Computed values

When BaLa2Se4 (space group I-42d) is calculated with r2SCAN and r2SCAN+rVV10 (remark: signs depend on the cell's orientation), the optical-phonon contribution to the Pockels tensor element r41 is -0.62 pm/V and the optical-phonon contribution to the Pockels tensor element r63 is 0.42 pm/V.

When La2Co2AlC (space group Immm) is calculated with r2SCAN, the rms vibrational amplitude of Al in the a direction at 298 K is 0.082 Å, the root mean square displacement (RMSD) of Al along the crystallographic b axis at 298 K is 0.090 Å, the r.m.s. amplitude of thermal vibration of Al along the c-axis at T = 298 K is 0.106 Å, the rms vibrational amplitude of C in the a direction at 298 K is 0.087 Å, the root mean square displacement (RMSD) of C along the crystallographic b axis at 298 K is 0.085 Å and the r.m.s. amplitude of thermal vibration of C along the c-axis at T = 298 K is 0.112 Å.

We ran HSE06 + SOC on conduction electrons in BiMg2AlO6 (space group R3) and found that its (PF/τ)_max (300 K) is 2.6 ×10¹⁰ W/(m K² s), its (PF/τ)_max (600 K) is 7.1 ×10¹⁰ W/(m K² s) and its (PF/τ)_max (900 K) is 12 ×10¹⁰ W/(m K² s).

We ran r2SCAN+U and HSE06 on Ca2CrVO7 (space group Cm) and found that its ε_s is 9.6.

We ran r2SCAN on Cu6TaVS8 (space group P-4m2) (at 300 K) and found that its median phonon MFP for thermal transport is 96 nm, its v_median of heat-carrying phonons is 2.1 km/s and its τ_median of heat-conducting phonons is 33 ps.

When Mg2P2Se6 (space group C2/m) is calculated with r2SCAN+rVV10, the vibrational contribution to the free energy at 50 K is 38 meV/atom, the vibrational contribution to the free energy at 100 K is 34 meV/atom, the vibrational contribution to the free energy at 200 K is 15 meV/atom, the vibrational contribution to the free energy at 298 K is -13 meV/atom, the vibrational contribution to the free energy at 600 K is -141 meV/atom and the vibrational contribution to the free energy at 1000 K is -370 meV/atom.

We ran HSE06 + SOC on holes in TaTc (space group Pm-3m) and found that its absolute Seebeck coefficient S(T = 600 K) at doping level N = 1e+18 cm⁻³ is 8 μV/K, its absolute Seebeck coefficient S(T = 600 K) at doping level N = 1e+19 cm⁻³ is 8 μV/K, its absolute Seebeck coefficient S(T = 600 K) at doping level N = 1e+20 cm⁻³ is 8 μV/K and its absolute Seebeck coefficient S(T = 600 K) at doping level N = 1e+21 cm⁻³ is 7 μV/K.

We ran HSE06 + SOC on conduction electrons in RuAsP (space group Pmn21) and found that its absolute Seebeck coefficient S(T = 300 K) at doping level N = 1e+18 cm⁻³ is -505 μV/K, its absolute Seebeck coefficient S(T = 300 K) at doping level N = 1e+19 cm⁻³ is -310 μV/K, its absolute Seebeck coefficient S(T = 300 K) at doping level N = 1e+20 cm⁻³ is -137 μV/K and its absolute Seebeck coefficient S(T = 300 K) at doping level N = 1e+21 cm⁻³ is -34 μV/K.

When Mg6GaO8 (space group Fm-3m) is calculated with r2SCAN, the NN Ga–O separation is 1.97 Å and the NN Mg–O separation is 2.10 Å.

We ran r2SCAN+rVV10 on BeGeSb2 (space group I-42d) (at 600 K) and found that its lattice contribution to the thermal conductivity parallel to a is 16 W/mK, its lattice thermal conductivity along the b axis is 16 W/mK and its lattice thermal conductivity κ_l in the c direction is 16 W/mK.

We ran r2SCAN + SOC on In3AsS3 (space group Cm) (remark: The undoped crystal's own electrons and holes change the coefficient by 10 μV/K or more up to 10¹⁹ per cm³ at 900 K, and the second set's often at heavier doping and lower temperature too. Those values hang on the gap, and on giving electrons and holes the same relaxation time. r2SCAN usually makes a gap too narrow. HSE06 gives these bands a gap of 1.25 eV) and found that its Seebeck coefficient α at 600 K without doping is -420 μV/K and its Seebeck coefficient α at 900 K without doping is -286 μV/K.

We ran HSE06 + SOC on AuAsS (space group Pca21) and found that its Seebeck coefficient α at 600 K without doping is -79 μV/K and its Seebeck coefficient α at 900 K without doping is -35 μV/K.

When BaMoSbO6 (space group P312) (at T = 300 K) is calculated with r2SCAN+U, the frequency below which phonons contribute 50% of κ_L is 54 cm^-1 and the frequency below which phonons contribute 90% of κ_L is 226 cm^-1.

When conduction electrons in Sr6CaSn(BO3)6 (space group R-3) is calculated with r2SCAN + SOC, the (PF/τ)_max (300 K) is 3.3 ×10¹⁰ W/(m K² s), the (PF/τ)_max (600 K) is 8.4 ×10¹⁰ W/(m K² s) and the (PF/τ)_max (900 K) is 13 ×10¹⁰ W/(m K² s).

When KSr4(BO3)3 (space group Ama2) is calculated with r2SCAN, the 1D u_rms(K) at 0 K is 0.064 Å, the 1D u_rms(Sr) at 0 K is 0.039 Å, the 1D u_rms(B) at 0 K is 0.054 Å and the 1D u_rms(O) at 0 K is 0.062 Å.

When conduction electrons in Zr2Pd2AlBi (space group I-42d) is calculated with HSE06 + SOC, the (PF/τ)_max (300 K) is 11 ×10¹⁰ W/(m K² s), the (PF/τ)_max (600 K) is 29 ×10¹⁰ W/(m K² s) and the (PF/τ)_max (900 K) is 50 ×10¹⁰ W/(m K² s).